DFT results

DFT-r2SCAN run on Al4SiS4 [Cc] finished: density = 2.321 g/cc, avg. NN distance rNN = 2.229 Å, a-axis lattice constant = 12.23 Å, b-axis length = 10.61 Å, length of lattice vector c = 6.518 Å, cell angle beta (conventional cell) = 116.6 degrees
DFT-r2SCAN run on Au2CoTa3Zn6 [Cmmm, orthorhombic] (remark: not the ground state) finished: density = 12.67 g/cc, avg. NN distance rNN = 2.679 Å, a-axis lattice constant = 4.032 Å, b-axis length = 12.11 Å, length of lattice vector c = 7.451 Å, average of the 12 shortest interatomic distances from the Co site = 2.709 Å
r2SCAN+D3(BJ) run on F6NO2P [C2/m, monoclinic], biaxial ε∥ = +2%, (001) plane finished: density = 2.722 g/cc, avg. NN distance rNN = 1.472 Å, shortest center-to-vertex distance in the F coordination polyhedron = 1.610 Å, largest F–ligand distance in the first coordination shell = 1.624 Å, out-of-plane strain ε⊥ for the (001) orientation = -1.246 %
DFT-PBEsol run on AlIn3Pt4 [I4/mmm, tetragonal] finished: density = 14.29 g/cc, avg. NN distance rNN = 2.754 Å, a-axis lattice constant = 4.461 Å, length of lattice vector c = 13.45 Å, average of the 8 shortest interatomic distances from the Al site = 2.717 Å
DFT-r2SCAN run on GaAl5P4Sb2 [Cm] finished: density = 3.423 g/cc, avg. NN distance rNN = 2.417 Å, a-axis lattice constant = 14.96 Å, b-axis length = 4.018 Å, length of lattice vector c = 9.592 Å, cell angle beta (conventional cell) = 105.8 degrees
DFT-r2SCAN run on AsGa4N2P [P3m1, trigonal], P3m1 ordered phase, 30% dissimilar pairs finished: density = 5.304 g/cc, avg. NN distance rNN = 2.089 Å, a-axis lattice constant = 3.557 Å, length of lattice vector c = 23.59 Å
DFT-HSE06 run on Al7PSb6 [I-4m2, tetragonal] finished: density = 4.038 g/cc, avg. NN distance rNN = 2.616 Å, a-axis lattice constant = 4.292 Å, length of lattice vector c = 42.44 Å, average of the 4 shortest interatomic distances from the P site = 2.475 Å
r2SCAN+rVV10 run on InGa2N2Sb [P3m1] finished: density = 6.095 g/cc, avg. NN distance rNN = 2.116 Å, a-axis lattice constant = 3.292 Å, mean first-shell distance at the Ga site = 1.993 Å
r2SCAN+rVV10 run on CSe2 [Pbcn, orthorhombic], P = 4 GPa finished: density = 4.168 g/cc, avg. NN distance rNN = 1.688 Å, shortest interatomic distance involving C = 1.688 Å
DFT-r2SCAN run on Ag2Au2Ga [C2/c, monoclinic] finished: density = 13.15 g/cc, avg. NN distance rNN = 2.747 Å, a-axis lattice constant = 9.843 Å, b-axis length = 5.160 Å, length of lattice vector c = 7.443 Å, cell angle beta (conventional cell) = 114.8 degrees
DFT-r2SCAN run on Cr3Mo3Sn2 [R-3, rhombohedral] finished: density = 9.376 g/cc, avg. NN distance rNN = 2.509 Å, a-axis lattice constant = 7.007 Å, length of lattice vector c = 17.03 Å, average of the 14 shortest interatomic distances from the Cr site = 2.862 Å
DFT-r2SCAN run on Mn4W [I4/m, tetragonal] finished: density = 10.99 g/cc, avg. NN distance rNN = 2.487 Å, a-axis lattice constant = 6.248 Å, length of lattice vector c = 3.125 Å, average of the 14 shortest interatomic distances from the Mn site = 2.681 Å
DFT-PBEsol run on Co2In [C2/m] finished: density = 9.457 g/cc, avg. NN distance rNN = 2.508 Å, a-axis lattice constant = 9.633 Å, b-axis length = 2.781 Å, length of lattice vector c = 6.525 Å, cell angle beta (conventional cell) = 110.8 degrees
DFT-r2SCAN run on Al2As5In6N3 [R3m, rhombohedral] finished: density = 5.522 g/cc, avg. NN distance rNN = 2.324 Å, a-axis lattice constant = 3.924 Å, length of lattice vector c = 78.46 Å, average of the 4 shortest interatomic distances from the N site = 2.262 Å
DFT-PBEsol run on SiO2 [P6222] finished: density = 2.400 g/cc, avg. NN distance rNN = 1.617 Å, a-axis lattice constant = 5.086 Å, length of lattice vector c = 5.567 Å, shortest interatomic distance involving Si = 1.617 Å; vs lab value: density = 2.533 g/cm³ (β-quartz), a = 4.999, c = 5.457 Å (high quartz, high-temperature form)
DFT-r2SCAN run on MnRuV6 [P4/mmm, tetragonal] finished: density = 7.506 g/cc, avg. NN distance rNN = 2.540 Å, a-axis lattice constant = 4.161 Å, length of lattice vector c = 5.900 Å, average of the 8 shortest interatomic distances from the Mn site = 2.530 Å